- ordered SrAl₂Te₂.₅Se₁.₅ (P1, No. 1): DFT (r2SCAN) hole conductivity effective mass (directional harmonic mean) 0.655 m_e, Voigt–Reuss–Hill shear modulus 16.11 GPa, E_Hill 40.46 GPa, maximum phonon frequency at Γ (simulation cell) 400.1 cm-1, mixing energy relative to SrAl₂Te₄ and SrAl₂Se₄ in the P4/nbm structure 18.87 meV/atom, Poisson's ratio (Voigt–Reuss–Hill average) 0.256
- ordered Mg₀.₂₅Cd₀.₅Zn₀.₂₅Te (R3m, No. 160): mBJ hole conductivity effective mass (directional harmonic mean) 0.364 m_e
- B2 O5 Pb1 S1 Zr1 (P1, No. 1): DFT (r2SCAN) hole conductivity effective mass (directional harmonic mean) 1.298 m_e, maximum phonon frequency at Γ (simulation cell) 1314 cm-1, mixing energy relative to PbB₂ZrO₆ and PbB₂ZrS₆ in the R3̄ structure 2.737 meV/atom
- MgCdSi2P4 (I-4): MS-B86bl hole conductivity effective mass (directional harmonic mean) 0.392 m_e, mixing energy relative to MgSiP₂ and CdSiP₂ in the I4̄2d structure -2.834 meV/atom